{"formula": "charge-compensated Pr-doped tetragonal ZrO₂ (P42/nmc) with Pr on 12.5% of cation sites and vacancies on 3.12% of O sites", "case": "zero pressure, one Zr₂₈Pr₄O₆₂ SQS", "xc": "r2SCAN+rVV10", "volumetric mass density [g/cm³]": 6.186, "effective polar phonon frequency [1/cm]": 239}
{"formula": "solid Cr(C15H22)(CO)3 (C15H22 has SMILES Cc1ccc2c(c1)C(C)(C)CCCC2C)", "case": "molecular crystal, P212121, Z = 4 (primitive cell)", "xc": "rev-vdW-DF2", "volumetric mass density [g/cm³]": 1.393, "shortest unit-cell edge [angstrom]": 9.167, "second-largest lattice constant [angstrom]": 10.080, "longest unit-cell edge [angstrom]": 17.460}
{"formula": "Al₂Cu", "sg": "#140", "case": "germanium atoms randomly occupying aluminum lattice sites, 6.2 defects per 100 lattice sites, i.e. 9% of the Al sublattice", "xc": "PBEsol", "crystallographic density Dx [g/cm³]": 4.80, "volumetric strain with respect to the ideal crystal with an equal number of sites (error bar of at least 0.5 percentage points) [%]": 0.4}
{"formula": "solid Hg2(S2CNEt2)4", "case": "crystalline molecular solid, P21/c symmetry, primitive-cell Z = 2", "xc": "rev-vdW-DF2", "volumetric mass density [g/cm³]": 2.075, "unit-cell length along the unique axis [angstrom]": 10.902}
{"formula": "solid Al(C14H23N2O2)(Me)2 (C14H23N2O2 has SMILES CC(C1=NC(C(C)C)CO1)=C1[N-]C(C(C)C)CO1)", "case": "molecular crystal, space group P212121, 8 formula units per primitive cell", "xc": "rev-vdW-DF2", "volumetric mass density [g/cm³]": 1.146, "shortest unit-cell edge [angstrom]": 12.407, "second-largest lattice constant [angstrom]": 16.689, "longest unit-cell edge [angstrom]": 17.261}
{"formula": "solid C2H9B3Cl2N4 (SMILES CN(C)B1NB(Cl)NB(Cl)N1)", "case": "molecular crystal, space group P-1, 4 formula units per primitive cell", "xc": "rev-vdW-DF2", "volumetric mass density [g/cm³]": 1.474, "frequency of the lowest optical mode at the Γ point [1/cm]": 33}
{"formula": "amorphous phase of Co₃₅Ta₆₅", "case": "rapid quench from the liquid, moments initialised ferromagnetically", "xc": "PBEsol", "remark": "a learned potential made the glass", "density d [g/cm³]": 15.2}
{"formula": "Ta", "sg": "#229", "case": "ruthenium atoms randomly occupying tantalum lattice sites, defect-to-lattice-site ratio 12.0:100", "xc": "PBEsol", "crystallographic density Dx [g/cm³]": 16.8, "volumetric strain with respect to the ideal crystal with an equal number of sites (error bar of at least 0.5 percentage points) [%]": -3.5}